First-principles data

formula & space group & system & method & result & measured \\
\hline
BaMn3Se4 & Cmc21 & - & r²SCAN & average volume per atom 28 Å^3/atom & - \\
monoclinic copper(II) oxide & C2/c & - & r2SCAN+U & incompressibility 112 GPa & - \\
thorium monocarbide (ThC) & P-62m & - & r²SCAN & formation energy from the elements -0.1 eV per atom & ThC (Fm-3m): formation enthalpy = -125.6 kJ/mol (298 K) \\
szomolnokite (FeSO4·H2O) & C2/c & - & r2SCAN+U & D$_{calc}$ 3.07 g/cc; ΔE vs. competing phases -19 meV per atom & density = 2.97 g/cm³ (monoclinic) \\
MgBeH4 & I41/a & - & r²SCAN & average H$_2$ desorption energy for complete release 0.54 eV per molecule; total mass fraction releasable as H$_2$ 10.80 % & - \\
pyrite-type MgTe2 & Pa-3 & (201) surface & r²SCAN & surface energy γ 0.4 J/m^2 & - \\
BeAl$_2$GeO$_6$ & Pna2$_1$ & no spin & HSE06 & formation energy from the elements -2.7 eV per atom & - \\
MgAg4 & I4/m & - & r2SCAN+rVV10 & formation energy from the elements -0.1 eV per atom & - \\
TlPb3O3F & Pm & - & r2SCAN+rVV10 & average volume per atom 20 Å^3/atom & - \\
AgPdF$_3$ & R-3c & - & r²SCAN & total magnetic moment per atom 0.0 μ_B/atom & - \\
La2Be2GeSi & P63mc & - & r²SCAN & modulus of rigidity (G) 69.1 GPa; Young's modulus E 162 GPa & - \\
Al$_3$Si$_4$Sb$_3$ & Pm & no spin & r2SCAN+rVV10 & formation energy from the elements -0.1 eV per atom & - \\
Li$_3$Nb$_3$Mo$_4$B$_{20}$ & Immm & - & r²SCAN & formation energy from the elements -0.5 eV per atom & - \\
BiFe$_4$SbO$_9$ & Pmc2$_1$ & - & r2SCAN+U & modulus of rigidity (G) 45 GPa; Young's modulus E 117 GPa & - \\
GdIBr & R3m & - & r2SCAN+rVV10 & average volume per atom 33 Å^3/atom & - \\
Al2Te3 & C2/m & - & r2SCAN+rVV10 & computed direct gap E$_g$^dir 0.20 eV & Al2Te3 (hexagonal, P63mc): band gap = 2.3 eV \\